Computed values

## CuGaTeS (space group I212121), (101) surface, ending in Te over Ga, from the bulk band edges
HSE06 results
electron affinity (EA): 4.0 eV

## BaCa2Sb2 (space group P-3m1), (0001) surface, ending in Ca over Sb, from the bulk band edges
r²SCAN+rVV10 results
electron affinity (EA): 1.8 eV

## tetragonal In3CuP2S2 (space group P-4m2), (114)-oriented surface, In3CuP2S2 termination above In3CuP2S2, from the bulk band edges
r2SCAN results
electron affinity (EA): 4.6 eV

## monoclinic C6H8Cl2CuN2 (space group C2/m), (20-1)-oriented surface, Cl termination above 2 H, from the bulk band edges
r²SCAN+rVV10 results
electron affinity (EA): 5.6 eV

## Ca2GaRuO6 (space group P21/c), (001) surface, ending in 2 O over GaRu, from the bulk band edges
r2SCAN results
electron affinity (EA): 5.1 eV

## triclinic V2FeAgO7 (space group P-1), (010)-oriented surface, O termination above AgFeO2, O and O, from the bulk band edges
HSE06 results
electron affinity (EA): 4.4 eV

## monoclinic Mo2ZnO7 (space group P21), (101)-oriented surface, O termination above O and Mo, from the bulk band edges
HSE06 results
electron affinity (EA): 5.1 eV

## Cd4ZnSe5 (space group R3m), (11-20) surface, ending in Cd4ZnSe5 over Cd4ZnSe5, from the bulk band edges
HSE06 results
electron affinity (EA): 4.6 eV

## monoclinic ZnSiAsP (space group Cc), (001)-oriented surface, half a layer of AsP termination above ZnSi, from the bulk band edges
r2SCAN results
electron affinity (EA): 4.2 eV

## cubic PtCs2H6 (space group Fm-3m), (331)-oriented surface, 2 H termination above Cs, from the bulk band edges
r2SCAN results
electron affinity (EA): 1.3 eV

## orthorhombic CuErSrS3 (space group Cmcm), (130)-oriented surface, Cu termination above SrS, from the bulk band edges
r2SCAN results
remark: 4f levels left out
electron affinity (EA): 2.6 eV

## orthorhombic cadmium germanium nitride (space group Pna21), (010)-oriented surface, N termination above CdGe, from the bulk band edges
r2SCAN results
electron affinity (EA): 4.7 eV

## Ba2RuO2Se2 (space group C2/m), (111) surface, ending in O over Se, from the bulk band edges
HSE06 results
electron affinity (EA): 2.9 eV

## tetragonal BeMgSi2P4 (space group I-4), (100)-oriented surface, 2 P termination above MgBeSi2, from the bulk band edges
r2SCAN results
electron affinity (EA): 4.0 eV

## tetragonal SnHg2Se4 (space group I-4), (001)-oriented surface, half a layer of Hg termination above 2 Se, from the bulk band edges
HSE06 results
electron affinity (EA): 4.9 eV

## orthorhombic CdHgS2 (space group Pmn21), (010)-oriented surface, HgS termination above HgS, from the bulk band edges
r²SCAN+rVV10 results
electron affinity (EA): 5.4 eV